DFT results

| Crystal | Space group | Case | Theory | Remark | Result | expt. |
|---|---|---|---|---|---|---|
| cubic PbHfO3 | - | - | rSCAN | - | bulk modulus B_0 185 GPa | PbHfO3 (orthorhombic perovskite, Pbam): bulk modulus = 142 GPa |
| MgGaAlSe4 | #82 | under an applied pressure of 4 GPa | r2SCAN+D4 | without LO-TO splitting | highest phonon wavenumber at q = 0 (without LO–TO splitting) 400 cm⁻¹ | - |
| NiAs-type MoN | P63/mmc | +1.5% biaxial strain in the (0001) plane | DFT-PBE | - | calculated band-gap energy 0.00 eV | unstrained MoN (hexagonal, ordered, P63mc): band gap = 0 eV (a metal, no gap) |
| KTlI2 | #164 | - | PET-MAD-S 1.6 (machine-learned potential) | - | elastic constant C44 10.72 GPa; Poisson's ratio (Voigt–Reuss–Hill average) 0.311; polycrystalline P-wave velocity 2.108 km s⁻¹; transverse elastic wave velocity in the polycrystal 1.105 km s⁻¹; θ_D from elastic constants 104.0 K | - |